dimolybdenum carbide (#60), N at an interstitial site, another low site, N next to 6 Mo and 2 C, 2.07 Å from the nearest ideal Mo site / DFT-r2SCAN / shortest nitrogen-molybdenum distance 2.09 Å / shortest nitrogen-carbon distance 2.53 Å